Within r2SCAN meta-GGA, orthorhombic GaRu$_{6}$Ti$_{5}$ (space group Immm, no. 71) is found to have a reflectance at 450 nm of 60 %, a reflectance at 550 nm of 59 %, a reflectance at 633 nm of 57 % and a reflectance at 650 nm of 57 %.

Within r2SCAN meta-GGA, tetragonal ordered ScIn$_{0.75}$Ga$_{0.25}$ (space group P4/mmm, no. 123) is found to have a reflectance at 450 nm of 51 %, a reflectance at 550 nm of 48 %, a reflectance at 633 nm of 48 % and a reflectance at 650 nm of 47 %.

Within r2SCAN meta-GGA, orthorhombic InNi$_{2}$Mg$_{2}$ (space group Immm, no. 71) is found to have a reflectance at 450 nm of 48 %, a reflectance at 550 nm of 54 %, a reflectance at 633 nm of 57 % and a reflectance at 650 nm of 57 %.

HfZrCSb (space group P-3m1) was studied in r2SCAN meta-GGA, where its reflectance at 450 nm equals 44 %, its reflectance at 550 nm equals 52 %, its reflectance at 633 nm equals 59 % and its reflectance at 650 nm equals 59 %.

Within r2SCAN meta-GGA, cubic Cu$_{3}$Ni (space group Fm$\bar{3}$m, no. 225) is found to have a reflectance at 450 nm of 60 %, a reflectance at 550 nm of 65 %, a reflectance at 633 nm of 66 % and a reflectance at 650 nm of 67 %.

Within r2SCAN meta-GGA, Pd2PtAg2Au2 (space group C2/m) is found to have a reflectance at 450 nm of 56 %, a reflectance at 550 nm of 61 %, a reflectance at 633 nm of 65 % and a reflectance at 650 nm of 66 %.

Within r2SCAN meta-GGA, tetragonal SnPt$_{6}$Te$_{2}$ (space group I4mm, no. 107) is found to have a reflectance at 450 nm of 53 %, a reflectance at 550 nm of 60 %, a reflectance at 633 nm of 60 % and a reflectance at 650 nm of 58 %.

tetragonal Al$_{4}$Pd$_{3}$Ir (space group P4/mmm, no. 123) was studied in r2SCAN meta-GGA, where its reflectance at 450 nm equals 31 %, its reflectance at 550 nm equals 44 %, its reflectance at 633 nm equals 58 % and its reflectance at 650 nm equals 61 %.

Within r2SCAN+rVV10, tetragonal BiPr$_{2}$N (space group P4/nmm, no. 129) is found to have a reflectance at 450 nm of 39 %, a reflectance at 550 nm of 39 %, a reflectance at 633 nm of 37 % and a reflectance at 650 nm of 37 %.

Within r2SCAN meta-GGA, Pd8PtTe2 (space group C2/m) is found to have a reflectance at 450 nm of 59 %, a reflectance at 550 nm of 61 %, a reflectance at 633 nm of 63 % and a reflectance at 650 nm of 64 %.

Within r2SCAN meta-GGA, orthorhombic W$_{2}$Y$_{5}$C$_{7}$ (space group Cmmm, no. 65) is found to have a reflectance at 450 nm of 42 %, a reflectance at 550 nm of 42 %, a reflectance at 633 nm of 39 % and a reflectance at 650 nm of 39 %.

Within r2SCAN meta-GGA, tetragonal ordered Zr$_{1.5}$Ti$_{0.5}$Pd (space group P4mm, no. 99) is found to have a reflectance at 450 nm of 59 %, a reflectance at 550 nm of 63 %, a reflectance at 633 nm of 65 % and a reflectance at 650 nm of 65 %.